Calculated properties

| Formula | Space group | Case | Method | Remark | Result |
|---|---|---|---|---|---|
| Pb7 S6 Se1 | #160 | - | PBE | - | hole effective mass mh* harmonically averaged over directions 0.760 m_0 |
| Ge1 Sb1 Sc3 Se7 | #156 | - | rVV10 | - | hole effective mass mh* harmonically averaged over directions 1.284 m_0; Voigt–Reuss–Hill shear modulus 20.35 GPa; polycrystalline Young's modulus (Hill) 51.93 GPa; C11 88.69 GPa; C12 27.46 GPa |
| La1 Mg1 O4 Y1 | #107 | - | LDA | doubtful | hole effective mass mh* harmonically averaged over directions 1.601 m_0 |
| Ca1 O4 Se1 | #180 | - | LDA | - | hole effective mass mh* harmonically averaged over directions 2.807 m_0 |
| hexagonal InGaO3 | - | pressurized to 1.5 GPa | r2SCAN | - | hole effective mass mh* harmonically averaged over directions 1.596 m_0 |
| Cd1 Mg1 O3 Sn1 | #25 | - | PBE | - | hole effective mass mh* harmonically averaged over directions 1.363 m_0 |
| Li2 Nb1 O6 Ta1 | #146 | under uniaxial strain of +3% in the [1-100] direction | PBE | doubtful | hole effective mass mh* harmonically averaged over directions 1.998 m_0 |
| thortveitite-type Mg2P2O7 | - | - | LAK | - | hole effective mass mh* harmonically averaged over directions 2.210 m_0 |
| theta-Al2O3 | #12 | under uniaxial strain of +4.5% in the [010] direction | GLLB-SC | - | hole effective mass mh* harmonically averaged over directions 7.687 m_0 |
| Ge1 O7 Si1 Y2 | #8 | - | PBEsol | - | hole effective mass mh* harmonically averaged over directions 2.866 m_0 |
| Bi4 Br1 Cl3 O4 | #38 | -1.5% (001) biaxial strain | PBE+D3(BJ) | doubtful | hole effective mass mh* harmonically averaged over directions 1.045 m_0 |
| Al2 O6 Pb1 Zr1 | #155 | - | PBE | - | hole effective mass mh* harmonically averaged over directions 1.354 m_0 |
| Hg1 Mg1 S5 Zn3 | #160 | - | LDA | - | hole effective mass mh* harmonically averaged over directions 0.463 m_0 |
| Al3 O6 Y1 | #12 | -3.6% (001) biaxial strain | r2SCAN | doubtful | hole effective mass mh* harmonically averaged over directions 1.269 m_0; E_strain 35.54 meV/atom |
| ordered In0.5Al1.5O3 | #155 | ordered R3 structure with 38% unlike-atom pairs | PBE | - | hole effective mass mh* harmonically averaged over directions 1.905 m_0; relative energy taking the R3 atomic ordering with 50% unlike-species pairs as zero 2.962 meV/atom |
| ordered PbS0.375Se0.625 | #6 | - | rev-vdW-DF2 | doubtful | hole effective mass mh* harmonically averaged over directions 0.127 m_0 |
| Al2 Ge1 O7 Si1 | #8 | - | PBEsol | doubtful | hole effective mass mh* harmonically averaged over directions 1.880 m_0 |
| Ge1 O4 Ti1 | #113 | using the GeSiO4 cell parameters | RPBE | - | hole effective mass mh* harmonically averaged over directions 1.526 m_0 |
| Cd1 Mg2 O6 Zn3 | #8 | under uniaxial strain of -1.5% in the [001] direction | vdW-DF-cx | - | hole effective mass mh* harmonically averaged over directions 0.743 m_0; E_strain 0.831 meV/atom; uniaxial stress (tension positive) -1.325 GPa |
| In1 N3 Sc1 Y1 | #107 | -2% (100) biaxial strain | WC | - | hole effective mass mh* harmonically averaged over directions 0.387 m_0 |
| ordered Hf0.75Zr0.25O2 | #25 | - | LDA | doubtful | hole effective mass mh* harmonically averaged over directions 1.193 m_0 |
| Mo1 S4 Se4 W3 | #156 | +2.4% [1-100] uniaxial strain, lateral dimensions fixed | GFN1-xTB (tight binding) | doubtful | hole effective mass mh* harmonically averaged over directions 1.245 m_0 |
| B1 Ga2 P3 | #44 | +1.5% (001) biaxial strain | RPBE | - | hole effective mass mh* harmonically averaged over directions 0.247 m_0 |
| Y3CdAlS7 | P63 | +1.5% biaxial strain in the (0001) plane | PBE | doubtful | hole effective mass mh* harmonically averaged over directions 0.907 m_0 |
| rock-salt BaO | Fm-3m | at 4 GPa | r2SCAN | - | hole effective mass mh* harmonically averaged over directions 0.969 m_0 |
| Ge1 N8 Si3 Sn1 Zr1 | #160 | - | LDA | - | hole effective mass mh* harmonically averaged over directions 0.548 m_0 |
| S2 Sc2 Se2 Zn1 | #35 | - | LDA | - | hole effective mass mh* harmonically averaged over directions 1.138 m_0; Voigt–Reuss–Hill shear modulus 9.45 GPa; polycrystalline Young's modulus (Hill) 26.12 GPa; Poisson's ratio from the Hill-averaged bulk and shear moduli 0.382; longitudinal wave speed cL in a polycrystal 3.678 km/s |
| defect chalcopyrite HgIn2Se4 | - | biaxially strained by +1.5% in the (001) plane, cell otherwise fixed | PBE | - | hole effective mass mh* harmonically averaged over directions 0.236 m_0; E_strain 2.023 meV/atom; average in-plane stress (σxx + σyy)/2 (tensile > 0) 0.711 GPa |
| Bi3 Ge1 S7 Sb1 | #156 | -3% (0001) biaxial strain | PBE | - | hole effective mass mh* harmonically averaged over directions 0.448 m_0 |
| Cd3Be3S5Se | P3m1 | +1% uniaxial strain along [0001] | r2SCAN | - | hole effective mass mh* harmonically averaged over directions 0.615 m_0; E_strain 0.729 meV/atom; uniaxial stress (tension positive) 1.286 GPa |
| w-AlN | - | +0.5% (10-10) biaxial strain | PW91 | - | hole effective mass mh* harmonically averaged over directions 0.657 m_0; E_strain 0.559 meV/atom; average in-plane stress (σxx + σyy)/2 (tensile > 0) 1.971 GPa |
| Mg3 Pb1 S4 | #160 | - | r2SCAN | doubtful | hole effective mass mh* harmonically averaged over directions 2.324 m_0 |